First-principles data

## CoNiSi<sub>4</sub> in P4/mmm, no. 123, uniaxial ε_[001] = +2%, ε<sub>⊥</sub> = 0
PBE results
DOS within ~0.2 eV of E<sub>F</sub>: 0.217 states/eV per atom
ΔE vs. the undeformed cell: 3.062 meV per atom
applied uniaxial stress (σ > 0 for tension): 4.089 GPa